Crystal & Space group & Method & Density [g cm⁻³] & Average nearest-neighbor distance ⟨dNN⟩ [Å] & Unit-cell parameter a [Å] & Lattice constant c [Å] & Mean distance between the H site and its first-shell neighbors [Å] \\
\hline
SrGeH6 & R-3m & DFT (r2SCAN) & 3.353 & 1.779 & 6.719 & 6.319 & 1.671 \\